DFT results

Formula	Space group	Case	Functional	Remark	Result	lab value
Mo(100) with one Mo atom 4.6 Å below the surface replaced by Al	-	-	rev-vdW-DF2	this method missed its lab check on pure metals	reaction energy ΔE for host + Al(s) → Al-substituted host + Mo(s) -0.09 eV	-
bare Cu(111)	-	reaction RuO4 → RuO3* + O* at a full inhibitor layer of trichloro(propyl)silane (bound by Si(nPr)Cl3 → SiC3H7Cl2* + Cl*; 2.0 per nm²), less one molecule per cell,, 1.48 nm² cell	optB88-vdW//r2SCAN+rVV10	not checked against measurements; its electronic state is in doubt; the inhibitors move aside, over an unknown barrier	E<sub>TS</sub> relative to the separated reactants -2.02 eV; ΔE‡ (from the adsorbed state) 0.72 eV; E<sub>TS</sub>(inhibited) − E<sub>TS</sub>(uninhibited), each at its best site -0.12 eV	-
GaAs	#216	Shockley partial of 90° character, Burgers vector 1/6⟨112⟩, line along ⟨110⟩, glide plane (111), core structure: glide set, with the single-period reconstruction, dipole array with cores 20 Å apart	r²SCAN	not checked against measurements	elastic energy prefactor Kb²/(4π) of the dislocation line 0.165 eV/Å; average excess volume per unit length of the As-core and Ga-core dislocations 0.1 Å³/Å	-
dissociative electron attachment to gas-phase ZrCl<sub>4</sub> yielding Cl⁻ and ZrCl<sub>3</sub>	-	-	B2GP-PLYP-D3(BJ)//ωB97X-D3(BJ)	not checked against measurements	thermochemical threshold E<sub>th</sub>(0 K) 1.43 eV	-
bulk SnF4	I4/mmm	etch reaction SnF4(s) + CH3OH(g) → SnF3(OCH3)(g) + HF(g)	HSE06-D3(BJ)//r2SCAN+rVV10	only r2SCAN+rVV10 has a lab check's verdict	overall energy of reaction per atom etched 1.94 eV	-
outward N diffusion step at the NiAl(110) surface terminated by Al and Ni	-	1.4 N nm⁻², initial state: lowest-energy site 2.15–4.3 Å deep, final state: lowest-energy site ≤ 2.15 Å deep	BEEF-vdW + harmonic transition-state theory on rescaled rev-vdW-DF2 geometries and vibrations	not checked against measurements	log₁₀[k(200 °C)/s⁻¹] 9.0; log₁₀[k(300 °C)/s⁻¹] 9.7; log₁₀[k(400 °C)/s⁻¹] 10.2	-
thermal ALD of NbSi2 on Si-terminated NbSi2(10-12) from NbCp(CO)4, then SiH4, then H2	-	doses: 10 Pa for 2 s then 100 Pa for 10 s then 100 Pa for 10 s, with 5 s purges	a mean-field microkinetic model on rev-vdW-DF2 (worse than guessing on published processes)	this model missed its lab check; the model has no sink for the precursor's carbon, so any that stays limits growth; saturation is unsure, as dense layers rebuild the surface; no growth of NbSi2, with solid SiC favoured; that may be false, as this functional puts deposition too far uphill	net Nb GPC at 400 °C 0.00 atoms/nm²; net Si GPC at 400 °C 0.00 atoms/nm²	-
amorphous indium zinc oxide with an atomic In:Zn ratio of 1:2	-	O atom (bonded to 1 In and 3 Zn; 3.96 Å from the defect) at interstitial H (charge +1; as a hydroxyl; nearest metals Zn at 2.3 Å, Zn at 2.4 Å, In at 2.4 Å, Zn at 2.4 Å and In at 2.8 Å)	r²SCAN	not checked against measurements; a learned potential made the glass; without the cell's charged background, about 0.2 eV higher per unit of positive charge; with the core hole its sign may differ	initial-state ΔBE(O 1s) vs. the O mean in the defect-free film 0.42 eV; initial-state chemical shift of the O 1s XPS binding energy from the same atom's defect-free value 0.09 eV	-
aqueous oxidation of the Si-Si bond of Si(SiH3)(PH2)(OH)-SiH3 (a cluster model of silicon with phosphorus) by H2O2	-	microsolvated by 3 additional H2O, c(etchant) = 1 mol/L, oxidation in multiple steps	B3LYP-D4/C-PCM	this method missed its lab check	increase in Gibbs energy at 25 °C across the pair of points setting the barrier in ωB97M-V 118.8 kJ/mol	-
gas-phase dissociative ionization e⁻ + ReO2Me → ReO2⁺ + CH3 + 2 e⁻	-	-	B2GP-PLYP-D3(BJ)//ωB97X-D3(BJ)	not checked against measurements; a ground state's spin is unsure	thermochemical threshold E<sub>th</sub>(0 K) 12.49 eV	-
a-HfO<sub>2</sub> (6.7 OH/nm²)	-	C atom (bonded to H, 2 C and Zr; one of 5 alike) of intact adsorbed ZrCp(NMe2)3, coverage = 0.84/nm2	PBEsol ΔSCF on r2SCAN+rVV10 geometries	not checked against measurements; one small patch, and a learned potential made the glass; a bond of the surface opens	core-level C 1s binding-energy shift (relative to C bonded to H, 2 C and Zr in gaseous ZrCp(NMe2)3) -0.57 eV	-
a-SiO<sub>2</sub> (4.1 OH/nm²)	-	reaction OH* + triazole → C2H2N3* + H2O (triazole = 1,2,4-triazole), supercell area 1.45 nm², p<sub>gas</sub> = 10 Pa	transition-state theory on rev-vdW-DF2//r2SCAN+rVV10	not checked against measurements; one patch of a glass that a learned potential made; the slab has a lower form	activation energy from the local Arrhenius slope for gaseous product desorption at 250 °C 0.60 eV; log10 k<sub>des</sub> (k<sub>des</sub> in s⁻¹) for the gaseous product at 250 °C 9.5	-
uncharged 180° domain wall in an NbOI2-type monolayer of NbOBr2	-	started within a pair of chains, two walls per 4 cells	r2SCAN+rVV10	not checked against measurements; the wall may be at a saddle, and functionals differ widely	DW energy E<sub>DW</sub> (negative if the striped state is preferred) 0.94 meV/Å; wall width (from the steepest gradient between rows) 3.1 Å; peak polar displacement between the walls normalised to that of the uniformly polarised layer 1	-
free pair of neutral chlorine and argon atoms	-	sign convention: + for a positive Ar end, state: lowest found	scalar-relativistic r2SCAN	-	dipole moment with the atoms 0.45 Å apart 2.48 D; dipole moment with the atoms 0.5 Å apart 1.72 D; dipole moment with the atoms 0.6 Å apart 1.21 D; dipole moment with the atoms 0.7 Å apart 0.80 D; dipole moment with the atoms 0.8 Å apart 0.67 D; dipole moment with the atoms 0.9 Å apart 0.68 D	-
Zr<sub>4</sub>Al<sub>3</sub>	#191	Cl substituting for Zr in an off-center position, Zr 2e site	LAK + defect scattering theory	not checked against measurements	isotropic average of the dilute-limit defect resistivity per at.% 32.2 μΩ cm per at.%	-
Ta	Im-3m	interstitial S	RPBE + defect scattering theory	-	Δρ<sub>0</sub>/c in the dilute limit 7.67 μΩ cm per at.%	-
Pca2_1 ZrO<sub>2</sub>:(La,Ti) with 6.25% La and 3.12% Ti on the cation sublattice and 1.56% charge-compensating V_O on the O sublattice	-	zero stress, single Zr<sub>29</sub>La<sub>2</sub>TiO<sub>63</sub> SQS, homogeneous polarization switching via the tetragonal phase	GGA-PBEsol	not checked against measurements	polarization reversal barrier 21.5 meV per formula unit; energy difference between the reversed and initial states at fixed dopant positions 2.8 meV per formula unit; ½ΔP on switching, c-axis component 47.3 μC/cm²	-
InGaZnO<sub>4</sub> (amorphous, low density, 4.75 g/cm³)	-	In atom (neighbours O at 2.07, 2.09, 2.17, 2.18 and 2.28 Å; nearest metal Ga at 3.01 Å; 4.96 Å from the defect) at an O vacancy (charge +1; the missing O was bonded to 2 Ga and 1 Zn; nearest metals Ga at 1.7 Å, Ga at 1.9 Å, Zn at 2.3 Å, Ga at 3.6 Å and In at 3.8 Å)	r²SCAN	a learned potential made the glass; this form is never the stable one in HSE06	s-orbital spin population in the atom's PAW sphere 0.005 electrons; p-projected spin density integrated over the atomic PAW sphere 0.001 electrons; d-projected spin population within the atomic PAW sphere 0.000 electrons	-
Pbcn-Hf<sub>0.5</sub>Zr<sub>0.5</sub>O<sub>2</sub> containing 6.25 at.% Y (cation basis) and 3.12 at.% F (anion basis)	-	zero pressure, one Hf<sub>15</sub>Zr<sub>15</sub>Y<sub>2</sub>O<sub>62</sub>F<sub>2</sub> SQS	r2SCAN+rVV10	not checked against measurements	computed band gap E<sub>g</sub> (counting any defect levels) 5.1 eV	-
Si<sub>3</sub>N<sub>4</sub>(0001) (β phase, NH<sub>2</sub>: 6.0 nm⁻², NH: 6.0 nm⁻²)	-	Cl atom (in ClH7HfN3Si; bonded to Si; accepting an H bond from N) of the adsorbed product of the step Hf-N-H* + SiH2Cl2 → Hf-N-SiH2Cl* + HCl (earlier: HfCl4 binds at N-H and loses Cl as HCl, then NH3 replaces the grafted group's Cl with NH2, releasing HCl (three times)), coverage = 0.67/nm2	PBEsol ΔSCF on r2SCAN+rVV10 geometries	its lab check passed, but had no case like this; the product may have lower forms	Cl 2p3/2 XPS binding energy referred to the vacuum level of the surface before adsorption and calibrated to a single measured peak 201.06 eV	-
TlCuSe<sub>2</sub>	#122	-	r²SCAN	-	lattice parameter along the a axis 5.892 Å; lattice constant c 11.844 Å	a = 5.83, c = 11.6 Å (chalcopyrite, 298 K)
SiI<sub>3</sub>(ads) → SiI<sub>2</sub>(ads) + I(ads) on Ni-terminated δ-Ni<sub>2</sub>Si(100) (axes b < a < c)	-	-	harmonic transition-state theory on optB88-vdW//rev-vdW-DF2	the same calculation in rev-vdW-DF2 missed its lab check on barriers; a bond is so stretched that an adsorbate may be little more than its pieces; no saddle was found on the path	log10 of the reverse reaction rate per site in s⁻¹ at unit coverages and 300 °C 5.6	-
4H-SiC	-	N in an interstitial position, total magnetic moment 1 μB for q = 0 and 0 μB for q = -1, metastable configuration at q = 0	r²SCAN	such values missed their lab check	lattice relaxation energy in charge state 0, starting from the relaxed structure of charge state -1 1.03 eV; Huang–Rhys S of the final charge state 0 after a vertical transition at the geometry of charge state -1 25; effective phonon energy ħΩ in charge state 0, along the 0/-1 configuration coordinate 39 meV; lattice relaxation energy in charge state -1, starting from the relaxed structure of charge state 0 1.35 eV; Huang–Rhys S of the final charge state -1 after a vertical transition at the geometry of charge state 0 23; effective phonon energy ħΩ in charge state -1, along the 0/-1 configuration coordinate 57 meV	-
gas-phase DI process e⁻ + ScCl<sub>2</sub>(NCO) → 2e⁻ + ScCl<sub>2</sub>⁺ + NCO	-	-	B2GP-PLYP-D3(BJ)//ωB97X-D3(BJ)	not checked against measurements	thermochemical threshold E<sub>th</sub>(0 K) 12.53 eV	-
reaction Ru(CO)(PF<sub>3</sub>)(g) + e⁻ → Ru(CO)(g) + PF<sub>3</sub>⁻(g)	-	-	r2SCAN-D4//ωB97X-D3(BJ)	not checked against measurements; a ground state's spin is unsure	thermochemical threshold E<sub>th</sub>(0 K) 2.01 eV	-
M-phase (P21/c) ZrO<sub>2</sub> (001) film with 6 layers of metal ions and vacuum on both sides	-	H<sub>2</sub>O adsorbed on both faces, 3 per 27 Å² on each	r2SCAN+rVV10	not checked against measurements; some molecules are loosely bound and turn easily; sensitive to the arrangement of H	average bond length d<sub>avg</sub> in cation layer 1 counted from the side where the vacuum level is higher 2.142 Å; average bond length d<sub>avg</sub> in cation layer 2 counted from the side where the vacuum level is higher 2.143 Å; average bond length d<sub>avg</sub> in cation layer 3 counted from the side where the vacuum level is higher 2.144 Å; average bond length d<sub>avg</sub> in cation layer 4 counted from the side where the vacuum level is higher 2.144 Å; average bond length d<sub>avg</sub> in cation layer 5 counted from the side where the vacuum level is higher 2.144 Å; average bond length d<sub>avg</sub> in cation layer 6 counted from the side where the vacuum level is higher 2.155 Å	-
c-BN	-	C dopant on a N site, minimum-energy configuration at every charge state	HSE06	not checked against measurements	thermodynamic transition level ε(0/-1) relative to the valence band maximum at a hydrostatic volumetric strain of -1.5% 0.992 eV; thermodynamic transition level ε(0/-1) relative to the valence band maximum at a hydrostatic volumetric strain of +1.5% 0.994 eV; charge transition level ε(0/-1) relative to the VBM at -2% biaxial strain in the (001) plane, most favorable defect orientation 0.954 eV; charge transition level ε(0/-1) relative to the VBM at +2% biaxial strain in the (001) plane, most favorable defect orientation 0.849 eV; defect level E(0/-1) − E<sub>v</sub> in the most stable orientation, uniaxially stressed along [110] to -1% strain 0.964 eV; defect level E(0/-1) − E<sub>v</sub> in the most stable orientation, uniaxially stressed along [110] to +1% strain 0.957 eV	-
rutile-phase TiO<sub>2</sub> containing 1 La and 1 Sb in place of Ti atoms per 8 formula units	-	most stable ordering identified (C2), optimized at zero stress, undistorted rutile axes labeled so that a ≤ b	PBEsol on r2SCAN+rVV10 geometries	this method missed its lab check; the rutile cell is partly reconstructed; functionals give different forms of the rutile cell	ε<sub>∞</sub>,aa 5.70; optical dielectric constant along the b axis 5.70; high-frequency relative permittivity parallel to the c axis 6.30	-
the gas-phase dissociative electron attachment e⁻ + CH2NHMe → NHMe⁻ + CH2	-	parent molecule: methylaminomethyl radical	CCSD(T)//ωB97X-D3(BJ)	not checked against measurements	thermochemical threshold E<sub>th</sub>(0 K) 3.75 eV	-
tetragonal rutile SnO<sub>2</sub>	-	H in an interstitial position, charge state +1, free-carrier scattering neglected, defect concentration 1 × 10²⁰ cm⁻³, directionally averaged	PBEsol (partly with r2SCAN force constants) + T-matrix and Boltzmann transport	the same calculation in r2SCAN missed its lab check on dopants that give free carriers; the defect's scattering is probably a little low	lattice thermal conductivity at 300 K with defect scattering from force-constant changes only (defect mass neglected) 33.8 W m-1 K-1	-
the aqueous oxidation of the Si-Si bond of Si(OH)-Si across the dimer of a nine-atom cage cut from Si(100) and capped with H (a cluster model of silicon) by H2O2	-	3 further explicit waters, etchant at 1 mol/L, multistep oxidation	PBE0-D3(BJ)/SMD//B3LYP-D4	this method missed its lab check	ΔG‡ at 25 °C (maximum rise in G from the reactants or any prior minimum) 78.4 kJ/mol; log10 of the reaction rate per bond in 1/s from the Eyring equation at 25 °C with 1 M etchant -0.9	-
amorphous indium zinc oxide with an atomic In:Zn ratio of 1:5	-	In atom (bonded to 5 O; 3.96 Å from the defect) at interstitial H (charge +1; as a hydroxyl; nearest metals Zn at 2.4 Å, Zn at 2.5 Å, Zn at 2.5 Å, Zn at 2.6 Å and Zn at 2.7 Å)	LAK on r2SCAN geometries	such values missed their lab check, which had only other elements; a learned potential made the glass; includes a lasting rearrangement of the glass	QCC C_Q for In-115 -240 MHz	-